{"compound": "aminated m-HfO2(001) with 3.8 bridging NH2/nm² and 3.8 bridging OH/nm²", "system": "reaction Ru(tmm)(CO)3 → Ru(tmm)(CO)2* + CO (Ru(tmm)(CO)3 = tricarbonyl(trimethylenemethane)ruthenium), slab cell with a surface area of 1.06 nm²", "method": "r²SCAN+rVV10", "remark": "this method missed its lab check on barriers; a lower path may exist; the slab has a lower form", "transition-state energy referenced to the reactants at infinite separation [eV]": 0.98}
{"compound": "bare W(110) surface", "system": "reaction [C3H4F3S]* + HfCl4 → Cl* + [C3H4F3S]HfCl3 at a full inhibitor layer of CF3C2H4SH (bound by CF3C2H4SH → C3H4SF3* + ½ H2; 6.1 per nm²), less one molecule per cell,, slab cell with a surface area of 1.48 nm²", "method": "r²SCAN+rVV10", "remark": "not checked against measurements; from a constrained structure, not a true saddle; the reference layer relaxed to a lower form; the top may be a constrained point on the way into the layer", "transition-state energy referenced to the reactants at infinite separation [eV]": 1.29}